Computed values

When Cu5Pt3Ni2 (space group P2/m) is calculated with MACE-MPA-0 (machine-learned potential), the average volume per atom is 13.0 Å³ per atom.

When WSTe (space group P6̄m2) is calculated with r²SCAN (remark: doubtful: so small a gap may close between the k-points), the calculated band-gap energy is 0.05 eV.

We ran revTPSS on TaNbN2 (space group P4/mmm) and found that its calculated band-gap energy is 0.00 eV.

When W₄GeSi₇ (space group Amm2) is calculated with GGA-PBEsol, the N(E) within ~0.4 eV of EF is 0.139 states/eV per atom.